Simulation summary

r2SCAN+rVV10 on rescaled rev-vdW-DF2 geometries run on Pt substituting for one Si atom in the top layer of the Ni/Si-terminated NiSi(010) surface, unit cell with b < a < c (remark: the same calculation in rev-vdW-DF2 missed its lab check on pure metals) finished: substitution energy E_sub (Pt on the Si site, elemental solid reference states) = 0.54 eV, segregation energy ΔE_seg referenced to a like site 5.0 Å beneath the surface (negative values favour this site) = -1.07 eV
r2SCAN+rVV10 on rescaled rev-vdW-DF2 geometries run on single substitutional Al impurity in the surface plane of Ir(111) (remark: the same calculation in rev-vdW-DF2 missed its lab check on pure metals) finished: substitution energy E_sub (Al on the Ir site, elemental solid reference states) = -1.94 eV, segregation energy ΔE_seg referenced to a like site 4.4 Å beneath the surface (negative values favour this site) = -0.49 eV
r2SCAN+rVV10 on rescaled rev-vdW-DF2 geometries run on Si-terminated Mo3Si(110) surface with one Si atom at 3.2 Å depth replaced by C, C displaced from the lattice site after relaxation (remark: the same calculation in rev-vdW-DF2 missed its lab check on pure metals) finished: reaction energy for C substitution on the Si site, consuming CH4(g) and producing 2 H2(g) and Si(s) = 5.27 eV
rev-vdW-DF2 run on stepped Ru(10-15) with one top-plane Ru atom replaced by I, I displaced from the lattice site after relaxation (remark: this method missed its lab check on pure metals) finished: I_Ru defect formation energy with chemical potentials fixed by gas-phase HI minus ½ H2 for I and the elemental solid for Ru = -2.11 eV, segregation energy ΔE_seg referenced to a like site 3.9 Å beneath the surface (negative values favour this site) = -5.60 eV
BEEF-vdW on rescaled rev-vdW-DF2 geometries run on substitutional Sn at a top-layer Si site of the Si-terminated tetragonal WSi2(112) surface (remark: the same calculation in rev-vdW-DF2 missed its lab check on pure metals) finished: energy change on replacing one silicon atom with tin (source: solid α-tin, sink: solid silicon) = -0.57 eV, segregation energy ΔE_seg referenced to a like site 4.4 Å beneath the surface (negative values favour this site) = -2.79 eV
r2SCAN+rVV10 on rescaled rev-vdW-DF2 geometries run on F in place of one Rh atom 2.2 Å below the Rh(111) surface (remark: the same calculation in rev-vdW-DF2 missed its lab check on pure metals; the slab may have a lower magnetic state) finished: F_Rh defect formation energy with chemical potentials fixed by gas-phase HF minus ½ H2 for F and the elemental solid for Rh = 3.48 eV, segregation energy ΔE_seg referenced to a like site 4.3 Å beneath the surface (negative values favour this site) = -0.30 eV
r2SCAN+rVV10 on rescaled rev-vdW-DF2 geometries run on W in place of one Mo atom 1.2 Å below the Si-terminated hexagonal MoSi2(10-11) surface (remark: the same calculation in rev-vdW-DF2 missed its lab check on pure metals) finished: substitution energy E_sub (W on the Mo site, elemental solid reference states) = 0.50 eV, segregation energy ΔE_seg referenced to a like site 4.6 Å beneath the surface (negative values favour this site) = -0.02 eV
BEEF-vdW on rescaled rev-vdW-DF2 geometries run on F in place of one Co atom 0.1 Å below the Co/Si-terminated CoSi(100) surface, F relaxes off the site (remark: the same calculation in rev-vdW-DF2 missed its lab check on pure metals; the clean slab may be magnetic; metastable, as the impurity lies lower away from the site) finished: energy to replace cobalt with fluorine, using ferromagnetic solid cobalt and gas-phase HF minus ½ H2 as reservoirs = 0.03 eV